Simulation summary

compound & system & theory & remark & result \\
\hline
amorphous HfO2 with 6.7 OH per nm², then modified (added HCl: 6.7 per nm²) & recoil ejection of H3O from the surface, non-covalently held H$_{3}$O, kicked as one body along the outward surface normal, O depth 0.41 Å from the topmost atom, 1.19 nm² cell, 0 K & r2SCAN & not checked against measurements; it's an ion on the surface but leaves neutral, so this includes moving an electron; a learned potential made the glass & unrelaxed binding energy of H$_{3}$O (cost of removal as a neutral unit, all atoms fixed) 6.70 eV \\
rearranged amorphous SiO$_{2}$ with OH, then modified by adding 4.1 HF per nm² & recoil ejection of H2O from the surface, H$_{2}$O kicked as a whole along the outward surface normal, no covalent bonds to the surface, H outermost, 1.45 nm² cell, 0 K & r2SCAN+rVV10 on r2SCAN geometries & not checked against measurements; a learned potential made the glass & unrelaxed binding energy of H$_{2}$O (cost of removal as a neutral unit, all atoms fixed) 0.87 eV \\
initially clean W(110) with 3.5 O atoms added per nm² & recoil ejection of WO from the surface, kick along the outward normal to the group WO as a whole with ligands that it shared with its neighbours, which has 10 W-W and 2 O-W bonds to the surface and whose W lies 1.15 Å below the highest atom, 0.85 nm² cell at 0 K & PBEsol on r2SCAN geometries & the same calculation in r2SCAN missed its lab check on differences between elements' cohesive energies & unrelaxed binding energy of WO (cost of removal as a neutral unit, all atoms fixed) 13.99 eV \\
α-Al$_{2}$O$_{3}$(0001) originally bare, then O → 2 Cl substitution at 2.9 per nm² & recoil ejection of AlCl from the surface, kick along the outward normal to the group fragment of 1 Al and 1 Cl as a whole with ligands that it shared with its neighbours, which has 3 Al-O and 1 Cl-Al bonds to the surface and whose Al lies 2.31 Å below the highest atom, 1.37 nm² cell at 0 K & r2SCAN & not checked against measurements & frozen-atom removal energy (to take neutral fragment of 1 Al and 1 Cl far away with every atom frozen) 11.98 eV \\